Calculated properties

gallium impurity at the CSL Σ9 (221)[11̄0] symmetric tilt boundary in fcc silver, substituting for Ag 2.5 Å from the boundary plane, one solute atom per 0.76 nm² by DFT (r2SCAN) (remark: this method missed its lab check) → solute binding energy relative to a substitutional site in bulk Ag, negative if bound -0.04 eV